Computed values

When C on Si's site at the stacking fault (4,1) on (0001) in SiC (P6_3mc, No. 186) (4H polytype, Zhdanov symbol read towards the Si-terminated face, charge state q = 0) is calculated with r²SCAN (VASP), the relaxation volume at a bulk-like site far from the fault plane is -9.6 Å3.